formula  space group  system  method  result
Ga3InSb2As2  Amm2  -  HSE06  computed min. direct gap 0.185 eV; Hill-averaged shear modulus GH 35.14 GPa; polycrystalline Young's modulus (Hill) 87.52 GPa; Poisson's ratio νH in the Hill approximation 0.245; empirically estimated Vickers hardness 5.306 GPa; aggregate compressional wave velocity VP 4.369 km/s
Rb3NbSe4  I-43m  -  r²SCAN  computed min. direct gap 2.135 eV
GaIn3Sc3N7  R3m  (0001) biaxial strain, ε = -0.5%  HSE03  computed min. direct gap 1.812 eV
Al2BP2As  I-4m2  -1% uniaxial strain along [100]  TASK  computed min. direct gap 1.348 eV